Simulation summary

Calculations on CoNiBe6 in P4/mmm with r2SCAN meta-GGA yield a largest atomic moment of 0.92 μB, a magnetisation of 0.00 T, a size of the spin polarisation at Fermi level of 0.0 % and a lead of parallel spins over the best other order of -28 meV per magnetic atom.

Calculations on MgCuAlH6 in P4_2nm with r2SCAN meta-GGA yield a magnetic moment of 0.00 μB/atom.